Computed values

ScInO3 (R3c)
functional: DFT (r2SCAN)
density: 5.64 g/cm³
energy above competing phases: 48 meV/atom
cohesive energy: 5.80 eV/atom

Br2 Mg1 Se1 Sn1 (Cmcm)
functional: r2SCAN+rVV10
density: 4.63 g/cm³
energy above competing phases: 41 meV/atom
cohesive energy: 3.37 eV/atom

D019 Ni<sub>3</sub>In
functional: DFT (r2SCAN)
density: 9.52 g/cm³
energy above competing phases: 51 meV/atom
states at Fermi level: 0.65 per eV per atom

F3 Mn1 (I4/m)
functional: r2SCAN+U
density: 3.37 g/cm³
energy above competing phases: 7 meV/atom
lab value: F3 Mn1 (triclinic, distorted rhombohedral, P-1): density = 3.66 g/cm³ (powder, X-ray diffraction)

HoGa3 (R-3m)
functional: DFT (r2SCAN)
density: 8.31 g/cm³
energy above competing phases: 12 meV/atom
states at Fermi level: 0.33 per eV per atom
lab value: HoGa3 (δ, β-PuAl3 type, P63/mmc): density = 8.26 g/cm³ (X-ray diffraction)

ThNi3Pt2 (P6/mmm)
functional: DFT (r2SCAN)
density: 13.87 g/cm³
energy above competing phases: 58 meV/atom
cohesive energy: 5.83 eV/atom
states at Fermi level: 0.67 per eV per atom

F4 Pb1 Pd1 (I4/mcm)
functional: r2SCAN+rVV10
density: 7.02 g/cm³
energy above competing phases: 3 meV/atom
cohesive energy: 3.86 eV/atom
lab value: density = 6.92 g/cm³ (KBrF4 type, X-ray)

Li2 Mn1 Se2 (Ibam)
functional: r2SCAN+rVV10
density: 3.87 g/cm³
energy above competing phases: 58 meV/atom
cohesive energy: 3.59 eV/atom

Sc2ZnGe (Fm-3m)
functional: DFT (r2SCAN)
density: 5.18 g/cm³
energy above competing phases: 181 meV/atom
cohesive energy: 3.90 eV/atom
states at Fermi level: 0.53 per eV per atom

La2ZnSb4 (I-4m2)
functional: DFT (r2SCAN)
density: 6.80 g/cm³
energy above competing phases: 8 meV/atom
cohesive energy: 3.72 eV/atom
states at Fermi level: 0.31 per eV per atom

Cr1 O4 Si1 (I4<sub>1</sub>md)
functional: r2SCAN+U
density: 4.64 g/cm³
energy above competing phases: 109 meV/atom
states at Fermi level: 0.04 per eV per atom

Mg1 O4 S1 (I-4)
functional: DFT (r2SCAN)
density: 1.95 g/cm³
cohesive energy: 4.73 eV/atom
lab value: Mg1 O4 S1 (phase not stated): density = 2.96 g/cm³, cohesive energy = 2708.1 kJ/mol (298 K)

Mg1 O1 (F-43m)
functional: DFT (r2SCAN)
density: 2.82 g/cm³
cohesive energy: 5.10 eV/atom
lab value: Mg1 O1 (Fm-3m): density = 3.58 g/cm³ (Irtran 5), cohesive energy = 5.225 eV per atom

Fe1 O5 Sr4 (Pmmm)
functional: DFT (r2SCAN)
density: 5.08 g/cm³
energy above competing phases: 37 meV/atom
cohesive energy: 5.28 eV/atom

F2 Pd1 (P-31m)
functional: DFT (r2SCAN)
density: 5.87 g/cm³
energy above competing phases: 19 meV/atom
cohesive energy: 3.35 eV/atom
lab value: F2 Pd1 (phase not stated): density = 5.76 g/cm³, cohesive energy = 3.46 eV per atom (heats of formation)

Ba1 Ni1 O5 Pr2 (Immm)
functional: r2SCAN+U
density: 6.78 g/cm³
energy above competing phases: -20 meV/atom